Crystal, System, Theory, Remark, Result
*CH3C(CH)CC(CH2)CH3 → *CH3C(CH)CC(CH)CH3 + *H over Ru(10-11), -, r2SCAN+rVV10//rev-vdW-DF2, the same calculation in rev-vdW-DF2 missed its lab check, activation barrier from the adsorbed reactant 0.47 eV
the reaction SiCl2CH3* → CH3* + SiCl2* on Ir(111), -, optB88-vdW//rev-vdW-DF2, the same calculation in rev-vdW-DF2 missed its lab check, activation barrier from the adsorbed reactant 0.74 eV
decomposition of surface-bound N₂H₄ to surface-bound NH₂NH and H on Mo(110) with 2.7 coadsorbed CH₂CHCH₂ per nm², slab area 1.12 × 10⁻¹⁴ cm² per cell, rev-vdW-DF2, this method missed its lab check on clean surfaces' barriers, "activation barrier from the adsorbed reactant 0.53 eV; reverse activation barrier from the separately adsorbed products 1.99 eV; energy of the transition state less that on the clean surface, both relative to the gas 0.59 eV"
the reaction HCO* → CO* + H* on Rh(111), -, r2SCAN+rVV10//rev-vdW-DF2, the same calculation in rev-vdW-DF2 missed its lab check; the slab's lower magnetic state isn't used, activation barrier from the adsorbed reactant 0.31 eV
the reaction SiI2* → SiI* + I* on Si-terminated C54-TiSi2(111) precovered with 17.6 Si per nm², 1.36 nm² cell, optB88-vdW//rev-vdW-DF2, the same calculation in rev-vdW-DF2 missed its lab check on clean surfaces' barriers; the surface itself rearranges; the layer rearranges into a lower form than its reference; the layer has a lower arrangement that the search missed; the search may have missed a lower arrangement of the layer, activation barrier from the adsorbed reactant 0.65 eV; reverse activation barrier from the separately adsorbed products 1.25 eV